Calculated properties

HSE06 predicts that BaLaCuO2(BO3) (P4bm, No. 100) has a largest absolute integrated magnetization in any Cu atomic sphere of 0.68 μB.